PBEsol run on In2SSe2, two-dimensional (2D) nanosheet (remark: doubtful) finished: EA = 5.27 eV
r²SCAN run on gallium tantalate (#119) finished: cell volume per atom = 12.1 Å³ per atom
r2SCAN+D3(BJ) run on HfZrS2Se2 (#164), substitutional vanadium impurity at the Hf site, 1 out of 4 (remark: doubtful: the moment doesn't fit the electron count, so bands are partly filled on this k-mesh) finished: net spin magnetization integrated over the cell = 1.311 Bohr magnetons, maximum spin magnetic moment on a single atom = 1.466 Bohr magnetons
PET-OMAD-S (machine-learned potential) run on C54 titanium digermanide, (001) slab, 8.8 Å slab finished: specific surface energy = 1.62 J m-2